Calculated properties

When tetragonal Y5GeS4 (I4/m) is calculated with DFT (PBEsol), the formation energy is -1.95 eV per atom.
When beta-SnS (Cmcm) is calculated with HSE06+D3, the calculated band gap is 0.32 eV. Measurements on SnS (orthorhombic, Pnma) find a band gap of 1.08 eV.
We ran r2SCAN+rVV10 on monoclinic Pb3SnGe4Te8 (Cm) (remark: without LO-TO splitting) and found that its highest zone-center phonon frequency is 151 cm⁻¹.
We ran r2SCAN+rVV10 on tetragonal In2BiSe (indium bismuth selenide) (I41/amd) and found that its plasma frequency along a is 5.22 eV, its plasma frequency along b is 5.22 eV, its plasma frequency along c is 4.72 eV and its highest plasma frequency of any direction is 5.22 eV.
We ran r2SCAN meta-GGA on tetragonal Be4SiAs2Se3 (I-4m2) and found that its bulk modulus is 82 GPa.
When K2Cu3Se3 (Cmc21) is calculated with r2SCAN+rVV10, the density is 3.94 g/cm³, the energy above competing phases is 95 meV/atom, the cohesive energy is 3.42 eV/atom and the states at Fermi level is 0.23 per eV per atom.
When tetragonal Na-Hg compound NaHg4 (I4/m) is calculated with r2SCAN meta-GGA, the volume is 25.1 Å³ per atom.
We ran rev-vdW-DF2 on tetragonal KSrLa3Te10 (potassium strontium lanthanum telluride) (I4mm) and found that its net magnetic moment is 0.00 μB per atom.
When rhombohedral KSr3Ti2Ta2O12 (R-3m) is calculated with r2SCAN meta-GGA, the shear modulus is 114 GPa and the Young's modulus is 285 GPa.
When cubic Cu3Sn2Si3P6 (I-43m) is calculated with HSE06 hybrid DFT, the calculated least direct gap is 0.54 eV.
When rhombohedral Ca3MgTe2Br4 (R3m) is calculated with r2SCAN+rVV10, the calculated least direct gap is 3.41 eV.
We ran r2SCAN meta-GGA on rhombohedral MgHf2TiN4 (magnesium hafnium titanium nitride) (R-3m) and found that its shear modulus is 162 GPa and its Young's modulus is 393 GPa.